{"formula": "Zr5Al2C3(0001) surface", "sg": "R-3m, #166", "xc": "r2SCAN", "surface energy [J/m2]": 1.9}
{"formula": "Mg2Ni3Zn", "sg": "P63/mmc", "case": "(10-10) surface, no spin", "xc": "r2SCAN", "surface energy [J/m2]": 1.6}
{"formula": "Ag2BeSnS4(110) surface", "sg": "I-42m, #121", "xc": "r2SCAN+rVV10", "surface energy [J/m2]": 0.6}
{"formula": "ScPtGe(201) surface", "sg": "Pnma, #62", "xc": "r2SCAN", "surface energy [J/m2]": 1.5}
{"formula": "KBa4O5(001) surface", "sg": "I4/m, #87", "xc": "r2SCAN+rVV10", "surface energy [J/m2]": 0.5}
{"formula": "SrIn12O19", "sg": "P63/mmc", "case": "(0001) surface", "xc": "r2SCAN+rVV10", "remark": "may be polar", "surface energy [J/m2]": 1.4}
{"formula": "stannite copper cobalt tin sulphide(110) surface", "xc": "r2SCAN", "remark": "may be polar", "surface energy [J/m2]": 0.6}
{"formula": "V3C(021) surface", "sg": "Cmcm, #63", "xc": "r2SCAN", "surface energy [J/m2]": 2.8}
{"formula": "Ba2Cu2ThSe5(31-1) surface", "sg": "C2/m, #12", "xc": "r2SCAN+rVV10", "surface energy [J/m2]": 0.6}
{"formula": "MgMnSiO4", "sg": "Imma", "case": "(001) surface", "xc": "r2SCAN", "surface energy [J/m2]": 0.6}
{"formula": "Sc4MgZn5(110) surface", "sg": "P4/mmm, #123", "xc": "r2SCAN", "surface energy [J/m2]": 1.3}
{"formula": "BeZnSn2As4(114) surface", "sg": "I-4, #82", "xc": "r2SCAN", "surface energy [J/m2]": 0.8}